{"formula": "GeSi5C6", "sg": "P3m1", "case": "on the lattice of SnSi5C6", "xc": "PBE", "theoretical direct gap Eg,dir [eV]": 3.069}
{"formula": "zinc-blende ZnSe", "sg": "F-43m", "case": "+2% biaxial strain in the (111) plane", "xc": "PBE0", "theoretical direct gap Eg,dir [eV]": 2.434, "lab value": "unstrained ZnSe (sphalerite, F-43m): band gap = 2.58 eV (at Γ)"}
{"formula": "aluminium oxide", "sg": "R3m", "xc": "PBE+D3", "theoretical direct gap Eg,dir [eV]": 4.055, "lab value": "Al2O3 (α, R-3c): band gap = 8.8 eV (300 K)"}
{"formula": "ordered Ge0.625Si0.375", "sg": "P3m1", "case": "+1.6% uniaxial strain along [1-100]", "xc": "PBE0", "theoretical direct gap Eg,dir [eV]": 1.519}
{"formula": "AgBiO2", "sg": "C2/m", "case": "+1.2% uniaxial strain along [001]", "xc": "HSE06@PBE", "theoretical direct gap Eg,dir [eV]": 3.055}
{"formula": "PbZnO2", "sg": "P4/nmm", "case": "+1% biaxial strain in the (001) plane", "xc": "PBE0", "theoretical direct gap Eg,dir [eV]": 2.801}
{"formula": "Sc3GaAlN5", "sg": "I4mm", "xc": "PBEsol", "theoretical direct gap Eg,dir [eV]": 0.227}
{"formula": "CsLiO", "sg": "P63/mmc", "xc": "HSEsol", "theoretical direct gap Eg,dir [eV]": 3.160}